Calculated properties

Within optB88-vdW//r2SCAN+rVV10, the reaction Hf(NMe2)4 → C8H23HfN4* + H* (by C-H scission; Hf(NMe2)4 = tetrakis(dimethylamido)hafnium) at a full inhibitor layer of acetic acid (bound by AcOH → C2H3O2* + ½ H2; 7.2 per nm²) on clean (111) surface of platinum (A = 1.67 nm² per cell) (remark: not checked against measurements; a product has no bond to the surface, and might desorb; includes a rearrangement of the surface; the inhibitors move aside, over an unknown barrier) is found to have an E(adsorbed products) − E(separated reactants) of -1.33 eV.
Within r2SCAN+rVV10, the reaction TiI4 → TiI3* + I* at a full inhibitor layer of aniline (bound by aniline → C6H6N* + ½ H2; 1.9 per nm²) on clean (0001) surface of ruthenium (A = 1.57 nm² per cell) (remark: not checked against measurements; other bonds change too; the inhibitors move aside, over an unknown barrier) is found to have an E(adsorbed products) − E(separated reactants) of -4.72 eV.
The reaction Hacac → acac* + H* (by O-H scission, with the H going to the surface's N; Hacac = acetylacetone (enol)) on bare TaN(100), cubic phase, distorted (A = 1.54 nm² per cell) was studied in r2SCAN+rVV10 (remark: not checked against measurements; a structure isn't fully relaxed; its electronic state is in doubt; the ideal slab's distortion is peculiar to this cell), where its E(adsorbed products) − E(separated reactants) equals -3.53 eV.
Within HSE06-D3(BJ)//r2SCAN+rVV10, the reaction O-H* + Hf(NMe2)4 → O-Hf(NMe2)3* + HNMe2 (Hf(NMe2)4 = tetrakis(dimethylamido)hafnium) at a full inhibitor layer of butylphosphonic acid (bound by BuPO3H2 → PC4H10O3* + H*; 2.8 per nm²), less one molecule per cell, on wurtzite CoO(0001) with 5.7 bridging OH per nm² (a model of native cobalt oxide) (A = 1.40 nm² per cell) (remark: not checked against measurements; a product has no bond to the surface, and might desorb) is found to have an E(adsorbed products) − E(separated reactants) of -1.78 eV and a ΔE$_{r}$ for non-interacting reactants going to non-interacting products of -1.28 eV.
The reaction O-H* + HfCl4 → O-HfCl3* + HCl on Si$_{0.5}$Ge$_{0.5}$(100) whose mixed Si-Ge dimers bear OH on Si and H on Ge, on alternating sides of the row (A = 1.22 nm² per cell) was studied in rev-vdW-DF2//r2SCAN+rVV10 (remark: not checked against measurements; one random arrangement of the alloy), where its E(adsorbed products) − E(separated reactants) equals -0.78 eV, its ΔE$_{r}$ for non-interacting reactants going to non-interacting products equals -0.36 eV and its energy of desorption of the volatile product equals 0.42 eV.
Within optB88-vdW//r2SCAN+rVV10, the reaction [C4H9S]* + MoOCl4 → Cl* + [C4H9S]MoOCl3* at a full inhibitor layer of butanethiol (bound by BuSH → C4H9S* + ½ H2; 6.1 per nm²) on bare W(110) (1.48 nm² cell) (remark: not checked against measurements) is found to have an E(adsorbed products) − E(separated reactants) of -0.09 eV and a ΔE$_{r}$ for non-interacting reactants going to non-interacting products of 2.17 eV.
The reaction Mo(C6H6)* + H2 → Mo(H2)* + C6H6 (with the co-reactant's H-H bond parted) on a-TiO$_{2}$ slab with 4.1 OH per nm² following Mo(C$_{6}$H$_{6}$)$_{2}$ → Mo(C$_{6}$H$_{6}$)(ads) + C$_{6}$H$_{6}$(g) (A = 1.46 nm² per cell) was studied in optB88-vdW//r2SCAN+rVV10 (remark: not checked against measurements; one patch of a glass that a learned potential made; the precursor's own reaction is doubtful), where its ΔE$_{r}$ for non-interacting reactants going to non-interacting products equals 1.30 eV.
The reaction WCl5 → WCl* + Cl* + Cl* + Cl* + Cl* on clean (110) surface of molybdenum (A = 1.12 nm² per cell) was studied in r2SCAN+rVV10 (remark: not checked against measurements), where its E(adsorbed products) − E(separated reactants) equals -8.46 eV.
The reaction O-H* + Mo(MeCp)(CO)2(NO) → O-Mo(CO)2(NO)* + MeCpH (Mo(MeCp)(CO)2(NO) = dicarbonyl(methylcyclopentadienyl)(nitrosyl)molybdenum) on OH-terminated amorphous Ta$_{2}$O$_{5}$ (4.7 OH nm⁻²) (A = 1.27 nm² per cell) was studied in rev-vdW-DF2//r2SCAN+rVV10 (remark: not checked against measurements; one patch of a glass that a learned potential made; the slab has a lower form), where its ΔE$_{r}$ for non-interacting reactants going to non-interacting products equals -0.26 eV and its ΔE$_{r}$ for non-interacting reactants going to non-interacting products, with the surface annealed equals -0.52 eV.
The reaction O-H* + Ru(acac)2(CO)2 → O-Ru(acac)(CO)2* + Hacac (Ru(acac)2(CO)2 = bis(acetylacetonato)dicarbonylruthenium) on OH-terminated amorphous Al$_{2}$O$_{3}$ (7.2 OH nm⁻²) (A = 2.22 nm² per cell) was studied in rev-vdW-DF2//r2SCAN+rVV10 (remark: not checked against measurements; one patch of a glass that a learned potential made; the slab has a lower form), where its E(adsorbed products) − E(separated reactants) equals -0.45 eV, its ΔE$_{r}$ for non-interacting reactants going to non-interacting products equals 1.00 eV and its energy of desorption of the volatile product equals 1.45 eV.
Within optB88-vdW//r2SCAN+rVV10, the reaction Ru(EtCp)2 → C14H17Ru* + H* (by C-H scission; Ru(EtCp)2 = bis(ethylcyclopentadienyl)ruthenium) at a full inhibitor layer of (dimethylamino)dimethyl(octyl)silane (bound by SiMe2(nOct)(NMe2) → SiC12H28N* + ½ H2; 1.3 per nm²) on clean (111) surface of copper (A = 1.48 nm² per cell) (remark: not checked against measurements; the inhibitors move aside, over an unknown barrier) is found to have an E(adsorbed products) − E(separated reactants) of 0.03 eV.
Within HSE06-D3(BJ)//r2SCAN+rVV10, the reaction [C6H4FN]H* + Hf(NMe2)4 → [C6H4FN]Hf(NMe2)3* + HNMe2 (Hf(NMe2)4 = tetrakis(dimethylamido)hafnium) at a full inhibitor layer of FC6H4NH2 (bound by FC6H4NH2 + OH* → C6H5NF* + H2O; 3.3 per nm²), less one molecule per cell, on OH-terminated amorphous HfO$_{2}$ (6.7 OH nm⁻²) (A = 1.19 nm² per cell) (remark: not checked against measurements; one patch of a glass that a learned potential made; other bonds change too) is found to have an E(adsorbed products) − E(separated reactants) of -1.24 eV and a ΔE$_{r}$ for non-interacting reactants going to non-interacting products of -1.01 eV.
The reaction RuCpEt(CO)2 → RuC9H10O2* (in which its C bonds to the surface's N; RuCpEt(CO)2 = dicarbonyl(cyclopentadienyl)(ethyl)ruthenium) on bare TiN(100) (1.16 nm² cell) was studied in rev-vdW-DF2//r2SCAN+rVV10 (remark: not checked against measurements), where its E(adsorbed products) − E(separated reactants) equals -1.04 eV.
Within r2SCAN+rVV10, the reaction Ru(dmbd)(CO)2* + H2 → RuH(CO)2(dmbd·H)* on amorphous MoO3 with 4.1 OH per nm² (a model of molybdenum's native oxide), carrying the product of Ru(dmbd)(CO)3 → Ru(dmbd)(CO)2* + CO (1.46 nm² cell) (remark: not checked against measurements; one patch of a glass that a learned potential made; the precursor's own reaction is doubtful) is found to have an E(adsorbed products) − E(separated reactants) of -0.46 eV.
The reaction RuCp2 → C10H9Ru* + H* (by C-H scission; RuCp2 = bis(cyclopentadienyl)ruthenium) on clean (111) surface of iridium (A = 1.02 nm² per cell) was studied in rev-vdW-DF2//r2SCAN+rVV10 (remark: not checked against measurements), where its reaction energy from the separated reactants to the adsorbed products, with the surface annealed equals -1.89 eV.
The reaction HfCl4 → HfCl3* + Cl* at a full inhibitor layer of aniline (bound by aniline → C6H6N* + H*; 3.6 per nm²), less one molecule per cell, on bare CoSi$_{2}$(111) with the surface stacking sequence Si/Co/Si (A = 1.10 nm² per cell) was studied in r2SCAN+rVV10 (remark: not checked against measurements), where its E(adsorbed products) − E(separated reactants) equals -1.41 eV.
Within rev-vdW-DF2//r2SCAN+rVV10, the reaction Mo(PhEt)2 → Mo(PhEt)* + PhEt* (Mo(PhEt)2 = bis(ethylbenzene)molybdenum) on clean (0001) surface of cobalt (A = 1.47 nm² per cell) (remark: not checked against measurements; a structure isn't fully relaxed) is found to have an E(adsorbed products) − E(separated reactants) of -2.90 eV.
Within r2SCAN+rVV10, the reaction [C6H5O3P]H* + MoO2Cl2 → [C6H5O3P]MoO2Cl* + HCl at a full inhibitor layer of phenylphosphonic acid (bound by PhPO3H2 + OH* → PC6H6O3* + H2O; 3.4 per nm²), less one molecule per cell, on OH-terminated amorphous SiO$_{2}$ (4.1 OH nm⁻²) (A = 1.45 nm² per cell) (remark: not checked against measurements; a chelated product may be lower; one patch of a glass that a learned potential made; the slab has a lower form) is found to have an E(adsorbed products) − E(separated reactants) of -0.55 eV and a ΔE$_{r}$ for non-interacting reactants going to non-interacting products of -0.20 eV.
Within ωB97M-V//r2SCAN+rVV10, the reaction Si-H* + HfCl4 → Si-Cl* + HfHCl3 on Si(110):H with one Si–H bond per top-layer atom (A = 1.25 nm² per cell) (remark: not checked against measurements) is found to have an E(adsorbed products) − E(separated reactants) of 0.56 eV, a ΔE$_{r}$ for non-interacting reactants going to non-interacting products of 1.08 eV and an energy of desorption of the volatile product of 0.52 eV.
The reaction [C6H5O]* + Hf(NMe2)4 → NMe2* + [C6H5O]Hf(NMe2)3 (Hf(NMe2)4 = tetrakis(dimethylamido)hafnium) at a full inhibitor layer of phenol (bound by phenol → C6H5O* + H*; 1.7 per nm²) on non-crystalline Si$_{3}$N$_{4}$ with 4.3 surface NH$_{2}$ and 4.3 surface NH per square nanometer (A = 1.16 nm² per cell) was studied in rev-vdW-DF2//r2SCAN+rVV10 (remark: not checked against measurements; its edge-sharing tetrahedra may be unusually reactive; one patch of a glass that a learned potential made; the slab has a lower form), where its E(adsorbed products) − E(separated reactants) equals -0.77 eV and its ΔE$_{r}$ for non-interacting reactants going to non-interacting products equals -0.13 eV.
Within optB88-vdW//r2SCAN+rVV10, the reaction O-H* + Hf(NMe2)4 → O-Hf(NMe2)3* + HNMe2 (Hf(NMe2)4 = tetrakis(dimethylamido)hafnium) at a full inhibitor layer of aniline (bound by aniline + OH* → C6H6N* + H2O; 3.3 per nm²) on hexagonal-phase La$_{2}$O$_{3}$(0001) hydroxylated to 10.0 OH groups/nm² (A = 1.20 nm² per cell) (remark: not checked against measurements; a product has no bond to the surface, and might desorb; a surface atom is drawn up, over an unknown barrier; the slab has a lower form; the surface has many forms, and lower ones may exist) is found to have an E(adsorbed products) − E(separated reactants) of 0.99 eV.
The reaction HfCp(NMe2)3 → Hf(C5H5)(NMe2)2* + NMe2* (HfCp(NMe2)3 = (cyclopentadienyl)tris(dimethylamido)hafnium) on bare TiC(100) (1.21 nm² cell) was studied in RPBE//r2SCAN+rVV10 (remark: not checked against measurements), where its E(adsorbed products) − E(separated reactants) equals 1.77 eV.
Within optB88-vdW//r2SCAN+rVV10, the reaction O-H* + MoO2Br2 → O-MoOBr2(OH)* on disordered RuO2 layer on Ru(0001), with 3.8 OH per nm² (a model of ruthenium's native oxide) (1.57 nm² cell) (remark: not checked against measurements; its electronic state is in doubt; one patch of a glass that a learned potential made; other bonds change too) is found to have an E(adsorbed products) − E(separated reactants) of -1.03 eV.
Within HSE06-D3(BJ)//r2SCAN+rVV10, the reaction Ru(EtCp)* + H2 → RuH* + EtCpH on amorphous WO3 with 4.1 OH per nm² (a model of tungsten's native oxide), carrying the product of O-H* + Ru(EtCp)(NC4H4) → O-Ru(EtCp)* + pyrrole (A = 1.46 nm² per cell) (remark: not checked against measurements; one patch of a glass that a learned potential made; the reference surface relaxed to a lower form) is found to have an E(adsorbed products) − E(separated reactants) of 0.24 eV and a ΔE$_{r}$ for non-interacting reactants going to non-interacting products, with the surface annealed of 2.98 eV.